{"formula": "CaIn2P2(0001) (P6_3/mmc)/barium stannate (100) (Pm-3m), coincidence cell 2", "xc": "r²SCAN+rVV10", "ideal work of separation [J m-2]": 1.52, "d_min (film–substrate) [angstrom]": 2.12, "interface dipole (ID) [eV]": 0.447}
{"formula": "Fm-3m Be2C(111) on R-3m RbTbSe2(0001)", "xc": "r²SCAN+rVV10", "ideal work of separation [J m-2]": 0.186, "d_min (film–substrate) [angstrom]": 3.37, "interface dipole (ID) [eV]": 0.454}
{"formula": "potassium hydride (100) (Fm-3m)/bismuth oxyiodide (001) (P4/nmm)", "xc": "r²SCAN+rVV10 with HSE06 band edges", "valence band offset E_v(KH) − E_v(BiOI) [eV]": 1.90, "conduction band offset E_c(KH) − E_c(BiOI) [eV]": 4.40}
{"formula": "HfSiO4", "sg": "I41/amd", "xc": "r²SCAN", "compression modulus [GPa]": 237}
{"formula": "tantalum disulfide (0001) (P6_3/mmc)/cadmium selenide (111)A (F-43m), coincidence cell 2", "xc": "r²SCAN+rVV10", "d_min (film–substrate) [angstrom]": 2.13}
{"formula": "P6/mmm HfB2(0001) on Cmcm CaSO4(001)", "xc": "r²SCAN+rVV10 with HSE06 band edges", "remark": "this method failed a lab check: a barrier's change between two metals on one substrate", "electron Schottky barrier [eV]": 2.73, "hole Schottky barrier [eV]": 5.49}
{"formula": "hafnium(0001) (P6_3/mmc)/BaMg2Sb2(0001) (P-3m1) interface", "xc": "r²SCAN+rVV10 with HSE06 band edges", "remark": "this method failed a lab check: a barrier's change between two metals on one substrate", "electron Schottky barrier [eV]": 0.207, "hole Schottky barrier [eV]": 0.959}
{"formula": "platinum(100) (Fm-3m)/AuSn(10-10) (P6_3/mmc), coincidence cell 2", "xc": "r²SCAN+rVV10", "ideal work of separation [J m-2]": 3.15, "d_min (film–substrate) [angstrom]": 2.58, "contact potential V_c [eV]": 1.42}
{"formula": "Hf2Ge(101) (I4/mcm)/MgAl2C2(10-11) (P-3m1)", "xc": "r²SCAN+rVV10", "remark": "this method failed a lab check: work of separation", "ideal work of separation [J m-2]": 2.04}
{"formula": "VTa3C4", "sg": "No. 221", "xc": "PBEsol", "formation enthalpy [eV per atom]": -0.60}
{"formula": "Fm-3m Au(111) on Pca21 ZrO2(100), fit 4", "xc": "r²SCAN+rVV10 with HSE06 band edges", "remark": "this method failed a lab check: a barrier's change between two metals on one substrate", "electron Schottky barrier [eV]": 1.62, "hole Schottky barrier [eV]": 3.88, "observed": "Au on ZrO2: Schottky barrier for electrons 3.5 eV (ALD film on (100) Si, internal photoemission)"}
{"formula": "copper(111) in contact with rock salt-structured potassium bromide (001)", "xc": "r²SCAN+rVV10 with HSE06 band edges", "electron Schottky barrier [eV]": 2.36}
{"formula": "LaCd(110) (Pm-3m)/LaAsTe(001) (Pnma)", "xc": "r²SCAN+rVV10", "d_min (film–substrate) [angstrom]": 2.92, "interface dipole (ID) [eV]": -0.307}
{"formula": "tetrairon nitride (110) (Pm-3m)/tin telluride (110) (Fm-3m)", "xc": "r²SCAN+rVV10", "d_min (film–substrate) [angstrom]": 2.57, "interface dipole (ID) [eV]": -0.502}
{"formula": "P63/mmc Ti2AlC(0001) on Immm LiC(112)", "xc": "r²SCAN+rVV10 with HSE06 band edges", "remark": "this method failed a lab check: a barrier's change between two metals on one substrate", "electron Schottky barrier [eV]": 0.605, "hole Schottky barrier [eV]": 4.04}
{"formula": "V5Se4", "sg": "C2/m", "xc": "r²SCAN", "shear elastic modulus [GPa]": 42, "elastic modulus (E) [GPa]": 102}